formula & system & theory & remark & result \\
\hline
a-SiO$_2$ surface at a coverage of 4.1 F nm⁻² & etch step (*O)SiF3 + HF(g) + HF(g) → *OH + HF(g) + SiF4(g) (HF breaking the last Si-O back bond, with a second HF as the proton's relay; once the site has reacted with 2 HF), at the Si that starts bonded to F at 1.56, F at 1.57, F at 1.57 and O at 1.60 Å, whose 1.60 Å bond breaks, 1.45 nm² cell & r²SCAN+rVV10 & one patch of a glass that a learned potential made; one site of one small amorphous model; the surface is metastable, as it has a lower form & zero-point vibrational energy (ZPVE) correction to the barrier height from the adsorbed state -0.08 eV; vibrational zero-point correction to the saddle-point energy relative to the infinitely separated reactants 0.08 eV; zero-point correction ΔE$_{ZPE}$ to the adsorption energy of the co-adsorbed reactant pair 0.17 eV; zero-point vibrational energy (ZPVE) correction to the reaction energy, with reactants and products at infinite separation 0.07 eV \\
Si(100)-(2×1):H, one H per surface dimer atom & reaction Si-H* + VCl4 → Si-VCl3* + HCl (ligand exchange on a hydrogen-ended surface), 1.18 nm² cell & r²SCAN+rVV10 & - & ZPE(TS) − ZPE(adsorbed state) -0.09 eV; ZPE contribution to the saddle-point energy relative to the separated reactants -0.08 eV; zero-point vibrational energy (ZPVE) correction to the adsorption energy of the reactant before it reacts 0.00 eV; ZPE contribution to the overall reaction energy, with reactants and products both at infinite separation -0.05 eV \\
Ge(111):H (1 H per top Ge) & etch step (*Ge)SiH3 + HF(g) + H2O(g) → *GeH + H2O(g) + SiH3F(g) (HF breaking the last Si-Ge back bond, with H2O as the proton's relay), 1.25 nm² cell & r²SCAN+rVV10 & - & zero-point vibrational energy (ZPVE) correction to the barrier height from the adsorbed state 0.03 eV; vibrational zero-point correction to the saddle-point energy relative to the infinitely separated reactants 0.19 eV; zero-point correction ΔE$_{ZPE}$ to the adsorption energy of the co-adsorbed reactant pair 0.16 eV; zero-point vibrational energy (ZPVE) correction to the reaction energy, with reactants and products at infinite separation 0.02 eV \\
bare Pd(111) surface & reaction Ti(NMe2)4 → Ti(NMe2)3* + NMe2* (dissociative adsorption), 1.05 nm² cell & r²SCAN+rVV10 & crowded by its periodic images; r2SCAN+rVV10's magnetism here may be an artefact; the saddle may be that of another motion & ZPE(TS) − ZPE(adsorbed state) -0.09 eV; ZPE contribution to the saddle-point energy relative to the separated reactants -0.09 eV \\